formula; system; theory; remark; result
reaction Ir(hfac)(CO)2* + O* → Ir(hfac)(CO)* + CO2* on Ir(211); hfac: hexafluoroacetylacetonate; RPBE//rev-vdW-DF2; only an estimate, as no saddle converged; activation barrier from the separately adsorbed reactants 1.91 eV
reaction HfCp(NH)* + H* → Hf(NH)* + CpH* on Hf/N-terminated HfN(100); -; rev-vdW-DF2; "this method missed its lab check; the saddle is only one stage's, and another may be higher; DFT didn't follow the whole path"; activation barrier from the separately adsorbed reactants 1.89 eV
reaction Cu(P(CH3)3)(acac)* + H* → Cu(P(CH3)3)* + Hacac* on Al/Cu-terminated η2-CuAl(001) (axes b < c < a); Hacac: acetylacetone (enol), acac: acetylacetonate; RPBE//rev-vdW-DF2; "the path's real top is probably higher; only an estimate, as no saddle converged"; activation barrier from the separately adsorbed reactants 1.47 eV
reaction Al(C2H5)* + H* → Al* + C2H6* on Al-terminated D023-ZrAl3(110); -; rev-vdW-DF2; this method missed its lab check; activation barrier from the separately adsorbed reactants 1.77 eV
reaction MoHCp(CO)3* + H* → MoH(CO)3* + CpH* on Mo(110) precovered with 11.4 H per nm²; 1.75 nm² surface supercell; optB88-vdW//rev-vdW-DF2; "the same calculation in rev-vdW-DF2 missed its lab check on clean surfaces' barriers; it may split as it lands; the barrier may be far too high, as the path may not begin at the reactant's lowest pose; the path's real top is probably higher; only an estimate, as no saddle converged"; activation barrier from the separately adsorbed reactants 3.94 eV
reaction Mo(Cp)* + H* → Mo* + CpH* on Mo/N-terminated β-Mo2N(001); -; RPBE//rev-vdW-DF2; "a lower minimum lies just before the saddle; only an estimate, as no saddle converged"; activation barrier from the separately adsorbed reactants 2.22 eV
reaction Hf(MeCp)* + H* → Hf* + MeCpH* on Si-terminated HfSi(210) (axes b < c < a); MeCpH: 1-methylcyclopentadiene; rev-vdW-DF2; "this method missed its lab check; only an estimate, as no saddle converged"; activation barrier from the separately adsorbed reactants 2.82 eV
reaction of adsorbed RuF₅ with adsorbed Al to give adsorbed RuF₄ and adsorbed AlF on Ru(0001) pre-covered with 13.8 Al atoms per nm²; 1.02 nm² surface supercell; RPBE//rev-vdW-DF2; "an adsorbed state may be short-lived; it may split as it lands; the surface itself rearranges; the barrier may be too high, as the path starts above the reactants' lowest state; further bonds break past the saddle"; activation barrier from the separately adsorbed reactants 1.49 eV
reaction TaF₅* + Al* -> TaF₄* + AlF* on aluminum-terminated Al₃Ta(110) precovered with 17.2 Al/nm²; 1.4 nm² surface supercell; r2SCAN+rVV10//rev-vdW-DF2; "the same calculation in rev-vdW-DF2 missed its lab check on clean surfaces' barriers; the barrier may be too low, as DFT didn't follow the whole path; a lower minimum lies just before the saddle; DFT didn't follow the whole path"; activation barrier from the separately adsorbed reactants 0.41 eV
the reaction CHCHO* + O* → CHCO* + OH* on Rh(100); -; rev-vdW-DF2; this method missed its lab check; activation barrier from the separately adsorbed reactants 1.57 eV
surface reaction CCHCHCHO* + O* ⟶ CCHCHCO* + OH* on the Pt(111) slab; -; optB88-vdW//rev-vdW-DF2; the same calculation in rev-vdW-DF2 missed its lab check; activation barrier from the separately adsorbed reactants 1.10 eV
the reaction TiCpCl3* + Si* → TiCpCl2* + SiCl* on Si/Ti-terminated Ti5Si3(0001); -; rev-vdW-DF2; "this method missed its lab check; the program warned about an electronic state"; activation barrier from the separately adsorbed reactants 1.44 eV
conversion of adsorbed AlH₃F and adsorbed RuF₄ into adsorbed RuHF₄ and adsorbed AlH₂F on Al/Ru-terminated RuAl(110); -; optB88-vdW//rev-vdW-DF2; "the same calculation in rev-vdW-DF2 missed its lab check; the path may rise further; only an estimate, as no saddle converged; further bonds break past the saddle"; activation barrier from the separately adsorbed reactants 0.47 eV
reaction SiBr* + H* → HBr* + Si* on Mo/Si-terminated tetragonal MoSi2(110); -; RPBE//rev-vdW-DF2; "the path's real top is probably higher; only an estimate, as no saddle converged"; activation barrier from the separately adsorbed reactants 1.11 eV
the reaction Ni(tmeda)Cl2* + Al(CH3)2* → Ni(tmeda)Cl* + Al(CH3)2Cl* on Ni(111); tmeda: tetramethylethylenediamine; rev-vdW-DF2; "this method missed its lab check; the path may rise further; only an estimate, as no saddle converged; the top lies below the separated reactants or products"; activation barrier from the separately adsorbed reactants -0.14 eV
reaction PtF6* + H* → PtF5* + HF* on Si-terminated PtSi(011) (axes b < a < c) precovered with 2.5 H per nm²; 1.58 nm² surface supercell; optB88-vdW//rev-vdW-DF2; "the same calculation in rev-vdW-DF2 missed its lab check on clean surfaces' barriers; it may split as it lands; a lower path, on which other bonds change too, may exist; the path may rise further; only an estimate, as no saddle converged; further bonds break past the saddle"; activation barrier from the separately adsorbed reactants 1.12 eV
reaction Al(CH3)* + H* → Al* + CH4* on Al/Cu-terminated θ-CuAl2(101); -; RPBE//rev-vdW-DF2; -; activation barrier from the separately adsorbed reactants 1.67 eV
the reaction NH3* + O* → NH2* + OH* on Si/Ti-terminated C54-TiSi2(131) (axes a < b < c); -; rev-vdW-DF2; this method missed its lab check; activation barrier from the separately adsorbed reactants 1.24 eV
Ni(CH₂CHCH₂)₂_ads + H_ads → Ni(CH₂CHCH₂)_ads + CH₃CHCH₂_ads on mixed Ni/Si-terminated NiSi(111) pre-covered with 2.6 H per nm²; 1.16 nm² surface supercell; RPBE//rev-vdW-DF2; the layer rearranges into a higher form than its reference, and a lower one may exist; "activation barrier from the separately adsorbed reactants 0.59 eV; energy of the transition state less that on the clean surface, both relative to the gas 0.45 eV"
elementary step H₂* + Br* → HBr* + H* on Mo₅Si₃(110) with Si termination; -; r2SCAN+rVV10//rev-vdW-DF2; "the same calculation in rev-vdW-DF2 missed its lab check; DFT didn't follow the whole path"; activation barrier from the separately adsorbed reactants 1.53 eV
reaction H₂* + F* → HF* + H* on Al/Rh-terminated RhAl(110) precovered with 9.9 F per nm²; 1.01 nm² surface supercell; optB88-vdW//rev-vdW-DF2; "the same calculation in rev-vdW-DF2 missed its lab check on clean surfaces' barriers; the surface itself rearranges; it may split as it lands; the layer rearranges into a lower form than its reference; the layer has a lower arrangement that the search missed; the barrier may be too high, as the path starts above the reactants' lowest state; the search may have missed a lower arrangement of the layer; may include a further rebuilding of the surface; only an estimate, as no saddle converged"; activation barrier from the separately adsorbed reactants 1.30 eV
NiCl₂_ads + H_ads → NiCl_ads + HCl_ads on mixed Al/Ni-terminated NiAl(110) pre-covered with 12.8 H per nm²; 0.94 nm² surface supercell; rev-vdW-DF2; "this method missed its lab check on clean surfaces' barriers; the layer rearranges into a higher form than its reference, and a lower one may exist"; "activation barrier from the separately adsorbed reactants 1.03 eV; reverse activation barrier from the separately adsorbed products 0.28 eV; energy of the transition state less that on the clean surface, both relative to the gas -0.13 eV"
reaction Co(acac)3* + H* → Co(acac)2* + Hacac* on Co/Si-terminated CoSi2(110); Hacac: acetylacetone (enol), acac: acetylacetonate; rev-vdW-DF2; "this method missed its lab check; only an estimate, as no saddle converged"; activation barrier from the separately adsorbed reactants 1.05 eV
reaction NiCl₂* + Si* -> NiCl* + SiCl* on silicon-terminated NiSi₂(111) precovered with 15.6 Si/nm²; 1.15 nm² surface supercell; RPBE//rev-vdW-DF2; "an adsorbed state may be short-lived; it may split as it lands; the surface itself rearranges; a lower path, on which other bonds change too, may exist; the path may rise further; only an estimate, as no saddle converged"; activation barrier from the separately adsorbed reactants 0.53 eV